Calculated properties

According to WC, Mn3V3Si2 (manganese vanadium silicide) (Pn-3m, no. 224) (remark: doubtful: it includes the strain energy of another functional's geometry) has an energy of mixing from Mn3Si and V3Si in the Fm-3m structure of 69.62 meV/atom.
According to HISS, the (11-20) face of InGa3AsSb3 (R3m, no. 160) (8.6 Å thick film) has a theoretical band gap of 1.52 eV.
According to HISS+SOC, a (110) film of Al2PAs (about 8 Å thick, with Sb for the outermost As) has an ionization potential of 6.06 eV.
At the WC level, a neutral lutetium vacancy (VLu) (site 4 of 4) in Sr3Lu4O9 (strontium lutetium oxide) (R3, no. 146) (32-site supercell, all Δμ = 0 relative to the elemental phases) (remark: doubtful: it includes the strain energy of another functional's geometry) shows a defect formation energy of 12.24 eV.
According to DFT-HSE06, Pd3Zn2O8 (palladium zinc oxide) (C2/m, no. 12) has a theoretical smallest direct gap of 2.820 eV.
At the DFT-PBEsol level, the Mg-Mn-Au compound MgMnAu2 (P4/mmm, no. 123) shows a lattice constant a of 3.206 Å and a lattice constant c of 6.421 Å.
At the DFT-HSE06 level, neutral interstitial niobium (Nb_{i}) in TaNbC2 (tantalum niobium carbide) (P31m, no. 157) (36-site supercell, all Δμ = 0 relative to the elemental phases) (remark: doubtful: it includes the strain energy of another functional's geometry) shows a defect formation energy of 0.79 eV.
According to DFT-HSE06, the (10-11) face of Hf-Ti-Sn compound HfTi6Sn4 (R-3m, no. 166) (4.8 Å thick film) (remark: doubtful: it includes the strain energy of another functional's geometry) has a surface energy of 1.57 J/m².
At the DFT-PBEsol level, the (0 1 0) face of Ti3InN (titanium indium nitride) (C2/m, no. 12) (4.1 Å thick film) shows a density of states within about 0.2 eV of the Fermi level of 1.107 states/eV per atom.
According to HISS, the Rb-Au-Sn compound Rb3AuSn4 (Pmmn, no. 59) has a theoretical band gap of 1.10 eV.
According to PBEsol+DMFT, the (100) surface of KMnSb (P4/nmm) (9.1 Å film) (remark: not the ground state) has a largest lasting moment of a d shell in the paramagnet of 3.804 μB and a largest instantaneous moment of a d shell of 3.900 μB.
At the DFT-r2SCAN level, a (101) film of SrRuGa (about 8 Å thick (on the ordered crystal's own axes), with Ge for the outermost Ga) shows a theoretical band gap of 0.00 eV.
At the r2SCAN+D3(BJ)-ATM level, CuSiO3 (copper metasilicate) (Pmma, no. 51) (remark: not the ground state) shows a largest spin moment on one atom of 0.719 μB.
According to N12, the (0 0 1) face of KGeTe3 (P-1, no. 2) (19.6 Å thick film) has an electron affinity of 3.16 eV.
According to PBEsol+D3(BJ), a neutral aluminum vacancy (VAl) (4-fold site) in theta-alumina (30-site supercell) has a theoretical widest gap near the Fermi level of 4.280 eV and a theoretical gap between filled and empty levels of 0.162 eV. In the lab, undoped Al2O3 (θ, C2/m) shows a band gap of 7.4 eV.
According to PET-OMat-S (machine-learned potential), tantalum incorporated on the aluminum sublattice (TaAl) (6-fold site) in delta-Pd2Al3 (1 of 27 replaced) has a substitution energy of 2.38 eV.